First-principles data

Task: estimate the LAK on r2SCAN geometries result for an H atom (of a hydroxyl; nearest O at 0.970 and 2.29 Å; its O has Zn at 2.09 Å (which has 4 O), In at 2.11 Å (5 O), In at 2.27 Å (5 O)) at an O vacancy holding two H (charge +2; as one H on metal and a hydroxyl; the missing O was bonded to 1 In, 1 Ga and 1 Zn; nearest metals Zn at 1.9 Å, In at 2.1 Å, Ga at 2.7 Å, Zn at 3.4 Å and Zn at 3.4 Å) in amorphous InGaZnO4 of low density (5.53 g/cm³) (remark: such values missed their lab check, which had only other elements; a learned potential made the glass).
Answer: electric quadrupole coupling constant C_Q of the ²H nucleus 0.287 MHz and quadrupole asymmetry parameter η 0.04

Q: What does r2SCAN meta-GGA give for D019 WIr3 in P63/mmc (r2SCAN structure)?
A: The areal ballistic conductance for transport normal to the (0001) plane is 0.736 ×10¹⁵ S/m², the areal ballistic conductance for transport normal to the (101̄0) plane is 0.647 ×10¹⁵ S/m², the areal ballistic conductance for transport normal to the (112̄0) plane is 0.641 ×10¹⁵ S/m² and the areal ballistic conductance for transport normal to the (101̄1) plane is 0.775 ×10¹⁵ S/m².

Task: estimate the r2SCAN-D4//ωB97X-D3(BJ) result for the reaction GaFBr(g) → GaBr(g) + F(g) (remark: not checked against measurements).
Answer: BDE at 0 K 3.34 eV

Task: estimate the LAK on r2SCAN geometries result for an O atom (bonded to 4 In; 3.86 Å from the defect) at an O vacancy holding one H (charge +1; as H on metal; the missing O was bonded to 2 In and 2 Ga; nearest metals In at 2.0 Å, Ga at 2.3 Å, In at 2.3 Å, Ga at 2.4 Å and In at 2.9 Å) in amorphous multicomponent oxide with In, Ga and Zn cations in a mole ratio of 3:2:1 (remark: such values missed their lab check; a learned potential made the glass).
Answer: ¹⁷O quadrupole coupling C_Q (eQV_zz/h) 2.22 MHz

Q: What does rev-vdW-DF2 give for the band of the C-C stretch of CH bonded to two C (the 2nd highest in wavenumber of 3 such; one mode per cell) at the reacting site after the step OH* + aniline → NHPh* + H2O on hydroxylated m-HfO₂(1̄11) surface (OH coverage: 2.3 nm⁻² terminal, 2.3 nm⁻² bridging) (1.3 nm² cell) (remark: the product may have lower forms)?
A: The average length of the stretching bonds is 1.402 Å.

Q: What does r2SCAN+rVV10 on r2SCAN geometries give for one impact of a neutral 50 eV Ar atom on Si(100)-(2×1), with one Cl on each dimer atom (incident along the normal, on a line that passes 0.51 Å from Cl 1.9 Å above the top and 0.27 Å from Si at the top, slab at 0 K) (remark: not checked against measurements; one trajectory, not a mean)?
A: The post-impact energy of the relaxed slab and all species leaving it, kinetic energy excluded, with respect to the original slab and the isolated projectile is 6.34 eV.

Q: What does r2SCAN-D4//ωB97X-D3(BJ) give for the gas-phase dissociative ionization e⁻ + ZrCpH2 → ZrCpH + H⁺ + 2 e⁻ (remark: not checked against measurements)?
A: The thermochemical threshold at 0 K is 16.47 eV.

Q: What does scalar-relativistic ωB97M-V give for an isolated neutral B–Tc atom pair (lowest electronic state found, head-on collision, by centre-of-mass energy) (remark: not checked against measurements)?
A: The distance of closest approach at 1 eV is 1.323 Å, the distance of closest approach at 3 eV is 1.273 Å, the distance of closest approach at 10 eV is 1.161 Å, the distance of closest approach at 30 eV is 1.003 Å, the distance of closest approach at 100 eV is 0.784 Å and the distance of closest approach at 300 eV is 0.578 Å.

Task: estimate the r2SCAN+rVV10//PBE0-D3(BJ) result for the gas-phase reaction Rh(cod)Cp → RhCp + cod (cod: 1,5-cyclooctadiene) (remark: not checked against measurements).
Answer: ΔH_298K of reaction 391.3 kJ mol⁻¹

Task: estimate the transition-state theory on r2SCAN+rVV10 result for tricarbonyl(trimethylenemethane)ruthenium adsorbed on a full inhibitor layer of butylphosphonic acid (bound by BuPO3H2 + OH* → PC4H10O3* + H2O; 3.4 per nm²), less one molecule per cell, on amorphous SiO2 with 4.1 OH per nm² (1.45 nm² cell) (remark: not checked against measurements; one patch of a glass that a learned potential made; the slab has a lower form; with estimated vibrations).
Answer: Arrhenius E_des for intact molecular desorption at 250 °C 0.59 eV, log10 of the attempt frequency for molecular desorption in s⁻¹ at 250 °C 17.6, log10[k_des,mol (s⁻¹)] at 150 °C 10.5, log10[k_des,mol (s⁻¹)] at 250 °C 11.9 and log10[k_des,mol (s⁻¹)] at 350 °C 12.8

Task: estimate the HSE06 hybrid DFT result for Mnᵢ diffusion in cubic GaAs (path: the lowest for long-range travel, charge +2).
Answer: E_m 0.76 eV

Task: estimate the CCSD(T)//ωB97X-D3(BJ) result for the gas-phase DEA channel WF(NH₂) + e⁻ → WF + NH₂⁻ (remark: not checked against measurements; a ground state's spin is unsure).
Answer: thermochemical threshold at 0 K 3.72 eV